First-principles data

| crystal | space group | method | volume [Å3/atom] |
|---|---|---|---|
| K2Np(BO3)2 | R-3m | r2SCAN | 14.1 |
| Rh3PtSn | P-1 | r2SCAN | 15.2 |
| La2Ir4PtGe3 | P-4m2 | r2SCAN | 18.9 |
| NaLi2Co(CO3)(PO4) | P2_1 | r2SCAN+U | 10.6 |